DFT results

Crystal	Symmetry	Functional	Calculated density [g/cm^3]	ΔE vs. competing phases [meV per atom]
Sr4Mn3O10	Cmce	r2SCAN+U	5.24	4
hexagonal Mg$_2$Mo$_3$O$_8$	P6$_3$mc, hexagonal	r2SCAN+U	5.41	68